DFT (PBEsol) run on Zr3N (P6322) finished: average DOS within approximately ±0.4 eV of the Fermi level = 0.755 states/eV per atom, highest Gamma-point phonon wavenumber of the calculated cell = 510.9 cm^-1
DFT (r2SCAN) run on tantalum niobium nitride Ta5NbN6 (Imm2) finished: average DOS within approximately ±0.4 eV of the Fermi level = 0.112 states/eV per atom
HSEsol run on intermetallic Pd2Au8InSn (P-1) finished: average DOS within approximately ±0.4 eV of the Fermi level = 0.258 states/eV per atom, ΔH_mix relative to PdAu4In (C2/m) and PdAu4Sn (C2/m) = -0.754 meV per atom
GAM run on Ba2Sr2Cd4Si3Ge (I4mm) finished: average DOS within approximately ±0.4 eV of the Fermi level = 0.224 states/eV per atom
DFT (r2SCAN) run on TaSn3S5Te2Se (Pm) finished: average DOS within approximately ±0.4 eV of the Fermi level = 0.197 states/eV per atom
vdW-DF-C09 run on Ga6N3PAs2 (P31m) finished: average DOS within approximately ±0.4 eV of the Fermi level = 0.103 states/eV per atom
HSEsol run on Ca2Mg2Au4AlGa (C222) finished: average DOS within approximately ±0.4 eV of the Fermi level = 0.379 states/eV per atom, ΔH_mix relative to CaMgAu2Al (I-4m2) and CaMgAu2Ga (I-4m2) = -0.467 meV per atom
DFT (PBEsol) run on TiMoGeC3 (P3m1), -1.6% biaxial strain in the (0001) plane finished: average DOS within approximately ±0.4 eV of the Fermi level = 0.198 states/eV per atom, energy difference ΔE with respect to the unstrained lattice = 7.126 meV per atom, mean biaxial stress (tension positive) = -5.533 GPa
DFT (PBEsol) run on Ge3C (Imm2) finished: average DOS within approximately ±0.4 eV of the Fermi level = 0.126 states/eV per atom, G_VRH = 67.40 GPa, Hill Young's modulus E_H = 165.6 GPa, highest Gamma-point phonon wavenumber of the calculated cell = 645.4 cm^-1, mixing energy relative to Ge and C in the P63/mmc structure = 399.0 meV per atom, Poisson's ratio ν_H in the Hill approximation = 0.228
HISS run on Nb4S3Se5 (P3m1), +2.4% uniaxial strain along [1-100], other dimensions held finished: average DOS within approximately ±0.4 eV of the Fermi level = 0.613 states/eV per atom
DFT (r2SCAN) run on Y2Co2SiGe (Imma) finished: average DOS within approximately ±0.4 eV of the Fermi level = 0.729 states/eV per atom, highest Gamma-point phonon wavenumber of the calculated cell = 362.9 cm^-1
optB86b-vdW run on InGa6N5As2 (R3m) finished: average DOS within approximately ±0.4 eV of the Fermi level = 0.114 states/eV per atom